{"compound": "amorphous InGaZnO4 with a low mass density of 5.53 g cm⁻³", "system": "O atom (bonded to 1 In, 1 Ga and 1 Zn; 3.25 Å from the defect) at an O vacancy (charge 0; the missing O was bonded to 1 Ga and 2 Zn; nearest metals Zn at 1.7 Å, Ga at 1.9 Å, Zn at 2.5 Å, Zn at 3.3 Å and Ga at 3.8 Å)", "method": "HSE06 on r²SCAN geometries", "remark": "such values missed their lab check; a learned potential made the glass; it may ionize in a larger cell", "¹⁷O quadrupolar coupling constant C_Q [MHz]": 4.17}